Computed values

compound & space group & method & remark & result \\
\hline
HgZnPt$_2$F$_{12}$ & P$\bar{1}$ & DFT-PBEsol & doubtful & reciprocal of the direction-averaged inverse hole effective mass 3.237 m_e \\
Tm$_2$Co$_7$B$_3$ & P6/mmm & DFT-PBE & - & formation energy -0.4 eV/atom \\